Simulation summary

Compound; Symmetry; Functional; Mean atomic volume [Å³ per atom]
holmium(III) telluride (Ho2Te3); Fddd; r²SCAN; 35